Compound  Symmetry  System  Theory  Remark  Result
homogeneous gas reaction in which RhCl(CO) oxidatively adds Si₂H₆ to afford Rh(SiH₃)₂Cl(CO)  -  -  PBE0-D3(BJ)//ωB97X-D3(BJ)  the same calculation in ωB97M-V missed its lab check on transition metals' reaction enthalpies  reaction enthalpy at 298 K -236.1 kJ/mol
Ru(0001), with a quarter layer of O in hcp hollows (2×2)  -  N atom (in H4NSi3; bonded to 3 Si, and to 2 Ru of the surface) of reacted trisilylamine (split into H4NSi3 (on O and Ru) and 5 × H (on Ru)), coverage 0.99 per nm²  RPBE ΔSCF on r2SCAN+rVV10 geometries  not checked against measurements; other products may be lower  core-level N 1s binding-energy shift (relative to N bonded to 3 Si in gaseous SiH3(NSi2H6), after adding the adsorbate-free surface's work function) -1.41 eV
polar orthorhombic (Pca21) ZrO2 with La on 3.12% of the cation sites and Nb on 3.12% of the cation sites  -  stress-free, one quasi-random Zr30LaNbO64 cell, single domain, axis 1 the long one and 3 along the polarization as counted from fluorite  HSE06 hybrid DFT  not checked against measurements  elastic constant C44 86 GPa; elastic constant C55 76 GPa; elastic constant C66 115 GPa
CH₂CHCH₂/Mo(321) adsorption system  -  -  r2SCAN+rVV10//rev-vdW-DF2  the same calculation in rev-vdW-DF2 missed its lab check  formation energy (against CH4(g) and H2(g)) 1.12 eV
non-crystalline In–Ga–Zn oxide with [In]:[Ga]:[Zn] = 4:2:3  -  O atom (bonded to 2 In and 1 Ga; 3.00 Å from the defect) at an O vacancy (charge 0; the missing O was bonded to 1 In and 2 Ga; nearest metals Ga at 1.5 Å, In at 1.7 Å, Ga at 2.9 Å, In at 3.0 Å and Zn at 3.2 Å)  r2SCAN meta-GGA  not checked against measurements; a learned potential made the glass; with the core hole its sign may differ  initial-state O 1s binding-energy shift (relative to its element's mean in the defect-free film) -0.18 eV; initial-state O 1s binding-energy shift (relative to the same atom without the defect) -0.23 eV
otherwise pristine 2×1-reconstructed silicon (001) surface  -  band of the Si-H stretch of SiH bonded to three Si (one mode per cell) at the reacting site before the step H* + Cl* → HCl(g) (at neighbouring atoms of two dimers in one row (Si-H and Ge-Cl)), 2.4 nm² cell  DFT (PBEsol)  not checked against measurements  infrared intensity (per cell, field normal to the surface) 6.0 km/mol
amorphous HfO2 with 6.7 OH per nm²  -  reaction O-H* + Ru(EtCp)2 → O-Ru(EtCp)* + EtCpH (Ru(EtCp)2 = bis(ethylcyclopentadienyl)ruthenium) at a full inhibitor layer of butanethiol (bound by BuSH + OH* → C4H9S* + H2O; 3.3 per nm²), 1.19 nm² cell  ωB97M-V//r2SCAN+rVV10  not checked against measurements; from a constrained structure, not a true saddle; one patch of a glass that a learned potential made  transition-state energy (relative to the separated reactants) 0.81 eV; activation barrier (from the adsorbed state) 1.78 eV; shift of the transition-state energy by the inhibitor (inhibited less uninhibited surface, each at its best site) -0.10 eV
hydrogenated a-SiC containing 42 atom % H (Si₄₀C₄₄H₆₀ supercell)  -  reaction Si-H + HCl → Si-Cl + H2 of one molecule with one Si-H bond, at one 1.48 Å bond picked as typical, with the attacked Si bonded to H at 1.48, C at 1.92, C at 1.93 and C at 2.03 Å, and the leaving H to 1 Si  rev-vdW-DF2 on r2SCAN+rVV10 geometries  not checked against measurements; the glass is a bond-switching model  energy of the molecule beside the bond before it reacts (relative to the free gas and the empty glass) 0.33 eV
SiCl₄_ad on the mixed Ni–Si termination of NiSi(111) already covered by Si adatoms at an areal density of 2.6 nm⁻²  -  1.16 nm² cell  rev-vdW-DF2  this method missed its lab check on clean surfaces  adsorption energy (negative if bound) -0.42 eV; change in adsorption energy from the clean surface (positive if weaker) -0.01 eV
free pair of neutral iron and strontium atoms  -  lowest electronic state found, relative to the separate atoms  scalar-relativistic PBE0  not checked against measurements  interaction energy (1.2 Å apart) 40.08 eV; interaction energy (1.3 Å apart) 25.09 eV; interaction energy (1.4 Å apart) 15.84 eV; interaction energy (1.5 Å apart) 9.966 eV; interaction energy (1.6 Å apart) 6.253 eV; interaction energy (1.8 Å apart) 2.792 eV
polar orthorhombic (Pca21) ZrO2 with Al on 3.12% of the cation sites, Gd on 3.12% of the cation sites and compensating vacancies on 1.56% of the O sites  -  stress-free, one quasi-random Zr30AlGdO63 cell  r2SCAN meta-GGA  -  mean static permittivity (at fixed strain) 26.3; static permittivity along the long axis a (at fixed strain) 21.0; static permittivity along b (at fixed strain) 28.1; static permittivity along the polar axis c (at fixed strain) 29.9
α-cristobalite SiO₂(101) with 4.9 Q³ silanols/nm²  -  Cl atom (in BClHO; bonded to B) of the adsorbed product of the step O-BCl2* + H2O → O-BCl(OH)* + HCl (earlier: BCl3 binds at O-H and loses Cl as HCl), coverage 0.61 per nm²  r2SCAN ΔSCF on r2SCAN+rVV10 geometries  its lab check passed, but had no case like this; the product may have lower forms  core-level Cl 2p3/2 binding energy (from the vacuum level of the adsorbate-free surface, calibrated to one measured line) 205.78 eV
β-gallium sesquioxide  -  C replacing O complexed with C replacing O, charge -1, spin 1/2, on the O site with 3 Ga at a mean 1.87 Å and the O site with 3 Ga at a mean 1.87 Å, about C2h symmetry, nucleus: O with 4 Ga at 1.86 to 2.25 Å, 2.8 Å from the atom with the most spin, mean of 4 alike  DD-PBE0 on HSE06 geometries  -  isotropic ¹⁷O hyperfine coupling a 1.73 MHz; axial ¹⁷O hyperfine coupling b (A∥ = a + 2b) -1.32 MHz; quadrupole coupling eQVzz/h of ¹⁷O 3.23 MHz; net spin on the atom (in its Voronoi cell) 0.006 electrons
hydroxylated α-Al₂O₃(0001) termination with 15.3 μ-OH/nm²  -  B atom (in BCl; bonded to Cl, and to 2 O of the surface) of the adsorbed product of the step O-H* + O-BCl2* → (O)2BCl* + HCl (earlier: BCl3 binds at O-H and loses Cl as HCl), coverage 0.73 per nm²  r2SCAN ΔSCF on r2SCAN+rVV10 geometries  not checked against measurements; the product may have lower forms  core-level B 1s binding-energy shift (relative to B bonded to 3 Cl in gaseous BCl3) -3.26 eV; initial-state part of the B 1s shift (relative to B bonded to 3 Cl in gaseous BCl3) -2.71 eV; final-state (screening) part of the B 1s shift (relative to B bonded to 3 Cl in gaseous BCl3) -0.55 eV
zinc-blende InAs  F-43m  H on As's site, charge +2, H relaxed off the site, like an interstitial beside a vacancy  r2SCAN meta-GGA  the host's gap nearly or wholly closes in this functional  on-site force constant of H (softest direction) 1.2 eV/Å²; on-site force constant of H (intermediate direction) 1.5 eV/Å²; on-site force constant of H (stiffest direction) 2.2 eV/Å²
a-SiN:H with 20 at.% H (Si₄₄N₆₂H₂₆ model)  -  one H2 molecule, at one cell's lowest site, centred 2.17 Å from the nearest atom of the undisturbed glass, closest contact H to H 2.12 Å  PBE0-D3(BJ) on r2SCAN+rVV10 geometries  not checked against measurements; the glass is a bond-switching model  solution energy (from the free gas, negative if bound) -0.12 eV